Cs2CdNp2Se6 (C2/m)
functional: hybrid DFT (HSE06)
calculated band gap: 2.2 eV

SrMg2S3 (P-3m1)
functional: r²SCAN shifted to the HSE06 gap
refractive index at long wavelengths: 2.21
electronic permittivity: 4.90
refractive index at 589 nm: 2.30
birefringence at long wavelengths: 0.016
birefringence at 589 nm: 0.022
Abbe number: 20

Hf3Ta2Ga3 (P6_3/mcm)
functional: DFT (r2SCAN)
nearest neighbours (Ta–Ta): 2.72 Å
nearest neighbours (Hf–Ga): 2.73 Å

perovskite LaRhO3
functional: DFT (r2SCAN)
energy above hull: 0.0 meV/atom
cohesive energy: 5.97 eV/atom
density: 7.68 g/cm³
experimental value: density 7.866 g/cm³ (perovskite, from unit-cell volume)

MgCd2MnTe4 (Pmm2)
functional: hybrid DFT (HSE06)
calculated least direct gap: 2.36 eV
calculated band gap with spin-orbit coupling: 2.16 eV

SrCo4O8 (C2/m)
functional: r²SCAN+U
net moment: 0.0 μB per atom

LaMgZn4 (P6/mmm)
functional: DFT (r2SCAN)
interband ε2 (3 eV): 11
interband ε2 (5 eV): 7.0

CuZn3O(PO4)2 (C2/m)
functional: hybrid DFT (HSE06)
calculated least direct gap: 3.56 eV